Computed values

Task: estimate the r2SCAN+DMFT at 600 K with a fixed double counting, paramagnetic, from the conductivity under 0.5 eV result for DyFeB4 (space group P4/mmm, #123).
Answer: plasma energy of the conductivity under 0.5 eV by DMFT 3.26 eV

Q: What does r2SCAN+DMFT at 600 K with a fixed double counting, paramagnetic, from the conductivity under 0.5 eV give for half-Heusler MnAuSn (double counting: fixed, bands: r2scan, kelvin: 600, wavelength: 5000)?
A: The plasma energy of the conductivity under 0.5 eV by DMFT is 3.70 eV.

Task: estimate the r2SCAN+DMFT at 600 K with no U on the anions, paramagnetic, from the conductivity under 0.5 eV result for LaTiN2 (space group Pnma, #62) (double counting: following, bands: r2scan, kelvin: 600, wavelength: 5000).
Answer: plasma energy of the conductivity under 0.5 eV by DMFT 3.23 eV

Task: estimate the PBEsol+DMFT at 600 K with no U on the anions, paramagnetic, from the conductivity under 0.5 eV result for Fe3O5 (space group C2/c, #15) (double counting: following, bands: pbesol, kelvin: 600, wavelength: 633) (remark: as a metal, which may be false).
Answer: plasma energy of the conductivity under 0.5 eV by DMFT 1.50 eV

Q: What does r2SCAN+DMFT at 600 K with no U on the anions, paramagnetic, from the conductivity under 0.5 eV give for Sr3Ti2O6 (space group Imm2) (double counting: following, bands: r2scan, kelvin: 600, wavelength: 633)?
A: The plasma energy of the conductivity under 0.5 eV by DMFT is 2.12 eV.

Q: What does r2SCAN+DMFT at 600 K with no U on the anions and a fixed double counting, paramagnetic, from the conductivity under 0.5 eV give for NaFe2As2 (space group I4/mmm) (double counting: fixed, bands: r2scan, kelvin: 600, wavelength: 5000)?
A: The plasma energy of the conductivity under 0.5 eV by DMFT is 2.63 eV.

Q: What does r2SCAN+DMFT at 600 K with no U on the anions, paramagnetic, from the conductivity under 0.5 eV give for Sc5HfTi2N8 (space group C2/m, #12) (double counting: following, kelvin: 600, wavelength: 555)?
A: The plasma energy of the conductivity under 0.5 eV by DMFT is 5.22 eV.

Q: What does r2SCAN+DMFT at 600 K with a fixed double counting, paramagnetic, from the conductivity under 0.5 eV give for Mn2CoSn (space group Imm2, #44)?
A: The plasma energy of the conductivity under 0.5 eV by DMFT is 3.45 eV.

Task: estimate the r2SCAN+DMFT at 600 K with no U on the anions, paramagnetic, from the conductivity under 0.5 eV result for Ti4O3N (space group Pm-3m, #221).
Answer: plasma energy of the conductivity under 0.5 eV by DMFT 7.22 eV

Task: estimate the r2SCAN+DMFT at 600 K with a fixed double counting, paramagnetic, from the conductivity under 0.5 eV result for Ta4Co4AlGe3 (space group P-43m) (double counting: fixed, bands: r2scan, kelvin: 600, wavelength: 5000).
Answer: plasma energy of the conductivity under 0.5 eV by DMFT 2.56 eV

Task: estimate the r2SCAN+DMFT at 600 K with a fixed double counting, paramagnetic, from the conductivity under 0.5 eV result for ErCoB4 (space group Cmmm) (double counting: fixed, bands: r2scan, kelvin: 600, wavelength: 5000).
Answer: plasma energy of the conductivity under 0.5 eV by DMFT 3.45 eV

Q: What does r2SCAN+DMFT at 600 K with no U on the anions, paramagnetic, from the conductivity under 0.5 eV give for NbO2 (space group I41/amd) (double counting: following, kelvin: 600, wavelength: 633)?
A: The plasma energy of the conductivity under 0.5 eV by DMFT is 4.74 eV.

Q: What does r2SCAN+DMFT at 600 K with no U on the anions and a fixed double counting, paramagnetic, from the conductivity under 0.5 eV give for MgFe2AlN4 (space group I-4) (double counting: fixed, bands: r2scan, kelvin: 600, wavelength: 5000)?
A: The plasma energy of the conductivity under 0.5 eV by DMFT is 3.02 eV.

Q: What does r2SCAN+DMFT at 600 K with a fixed double counting, paramagnetic, from the conductivity under 0.5 eV give for CrFe2B12 (space group Pnnm, #58) (double counting: fixed, bands: r2scan, kelvin: 600, wavelength: 5000)?
A: The plasma energy of the conductivity under 0.5 eV by DMFT is 2.94 eV.

Task: estimate the r2SCAN+DMFT at 600 K with no U on the anions and a fixed double counting, paramagnetic, from the conductivity under 0.5 eV result for HfFeSb (space group F-43m, #216) (double counting: fixed, bands: r2scan, kelvin: 600, wavelength: 5000).
Answer: plasma energy of the conductivity under 0.5 eV by DMFT 3.00 eV

Task: estimate the r2SCAN+DMFT at 600 K with no U on the anions, paramagnetic, from the conductivity under 0.5 eV result for Sc4TaN5 (space group C2/m, #12) (double counting: following, bands: r2scan, kelvin: 600, wavelength: 633).
Answer: plasma energy of the conductivity under 0.5 eV by DMFT 5.22 eV

Q: What does r2SCAN+DMFT at 600 K with no U on the anions, paramagnetic, from the conductivity under 0.5 eV give for Hf3Ti5N10 (space group C2/m, #12) (double counting: following, bands: r2scan, kelvin: 600, wavelength: 5000)?
A: The plasma energy of the conductivity under 0.5 eV by DMFT is 2.90 eV.

Task: estimate the r2SCAN+DMFT at 600 K with no U on the anions and a fixed double counting, paramagnetic, from the conductivity under 0.5 eV result for LiMn2Te3 (space group R3m) (double counting: fixed, bands: r2scan, kelvin: 600, wavelength: 5000).
Answer: plasma energy of the conductivity under 0.5 eV by DMFT 2.06 eV

Q: What does r2SCAN+DMFT at 600 K with no U on the anions, paramagnetic, from the conductivity under 0.5 eV give for ScTi2N3 (space group I4/mmm) (double counting: following, bands: r2scan, kelvin: 600, wavelength: 633)?
A: The plasma energy of the conductivity under 0.5 eV by DMFT is 5.62 eV.